Computed values

[optB88-vdW] titanium aluminium carbide 312 MAX phase, germanium atom occupying a carbon lattice site (GeC), on 1 of 16 sublattice sites: mean density of states in a window of roughly ±0.4 eV centred on E_F = 0.357 states/eV per atom
[r2SCAN meta-GGA] TiCoPtAl [I-4m2] (remark: doubtful: the average over energy may be far from the value at the Fermi level itself, and can even change the other way): mean density of states in a window of roughly ±0.4 eV centred on E_F = 0.510 states/eV per atom
[TM] IrO2 [Pa-3], Cl substituting for O, 1 in 16: mean density of states in a window of roughly ±0.4 eV centred on E_F = 0.627 states/eV per atom
[DFT (PBEsol)] NbW2MoCo8 [P-4m2], neutral cobalt monovacancy (VCo) (site 2 of 2), simulation box of 24 atoms: mean density of states in a window of roughly ±0.4 eV centred on E_F = 1.491 states/eV per atom, spin polarisation of the electronic states near the Fermi level = -0.48 %, M_tot per cell = 0.190 Bohr magnetons, largest local magnetic moment (spin contribution) = 0.280 Bohr magnetons
[HSE06 hybrid DFT] Ag2Au6Ga2Sb [Cm]: mean density of states in a window of roughly ±0.4 eV centred on E_F = 0.258 states/eV per atom
[OFR2] LaPt3Al2 [Cmcm], neutral lanthanum interstitial (La_i), simulation box of 24 atoms: mean density of states in a window of roughly ±0.4 eV centred on E_F = 0.451 states/eV per atom
[HSE06 hybrid DFT] Sr14CaMg [P4/mmm], neutral strontium monovacancy (VSr) (site 5 of 5), simulation box of 32 atoms: mean density of states in a window of roughly ±0.4 eV centred on E_F = 1.063 states/eV per atom
[r²SCAN+rVV10] Fe8Co7Ni [I4/mmm], neutral Co vacancy (site 4 of 4), 32-atom cell: mean density of states in a window of roughly ±0.4 eV centred on E_F = 0.557 states/eV per atom, spin polarisation of the electronic states near the Fermi level = -52.04 %, M_tot per cell = 73.72 Bohr magnetons, largest local magnetic moment (spin contribution) = 3.163 Bohr magnetons
[revTPSS] Pt2Sn3 [P63/mmc], Ru substituting for Sn (10-fold site), 16.7% Ru: mean density of states in a window of roughly ±0.4 eV centred on E_F = 0.618 states/eV per atom
[r²SCAN+D3(BJ)] Ti3TaAl2N2 [P3m1]: mean density of states in a window of roughly ±0.4 eV centred on E_F = 0.396 states/eV per atom
[DFT (PBEsol)] Cu3Au-type Mn3Pt, tin atom occupying a platinum lattice site (SnPt), 12.5% Sn-doped (remark: doubtful): mean density of states in a window of roughly ±0.4 eV centred on E_F = 0.809 states/eV per atom, spin polarisation of the electronic states near the Fermi level = 15.99 %, M_tot per cell = 3.147 Bohr magnetons, largest local magnetic moment (spin contribution) = 2.619 Bohr magnetons
[HSE06 hybrid DFT] δ-molybdenum mononitride [P6_3mc]: mean density of states in a window of roughly ±0.4 eV centred on E_F = 0.264 states/eV per atom